Calculated properties

[HSE12] HfNb2Pd15Si3 (Cmmm) (remark: doubtful: it includes the strain energy of another functional's geometry): energy of mixing from NbPd5Si and HfPd5Si in the P4/mmm structure = 2.618 meV/atom